DFT results

- N on O's site with added H near the interface of amorphous Al2O3 on bixbyite In2O3(001), 2.5 Å into the bixbyite In2O3 from interface 1: DFT-HSE06 (remark: one site in one model; a metastable level; the passivant doesn't stay bonded at the defect; this method missed its lab check) transition level above valence band of bixbyite In2O3 (+4/+3) 1.34 eV, transition level above valence band of bixbyite In2O3 (+3/+2) 1.54 eV